{"compound": "HfGa10La10Sr2SiO36", "space_group": "P3", "method": "r2SCAN", "formation energy ΔE_cp relative to the most competing phases [meV/atom]": 28}